Calculated properties

Substitutional Ru on the Ti site in rutile titanium dioxide in P4_2/mnm, No. 136 (charge +1, spin 3/2, about D2h symmetry, nucleus: Ru with 6 O at 1.92 to 1.96 Å, part of the defect and with the most spin) was studied in HSE06 hybrid DFT (remark: transition-metal guests' couplings missed their lab check; the orbital term is left out, and may be large), where its principal ¹⁰¹Ru hyperfine value (smallest in size) equals 67.2 MHz, its principal ¹⁰¹Ru hyperfine value (middle in size) equals 68.5 MHz, its principal ¹⁰¹Ru hyperfine value (largest in size) equals 70.9 MHz and its core-polarization part of the isotropic ¹⁰¹Ru hyperfine coupling equals 20.5 MHz.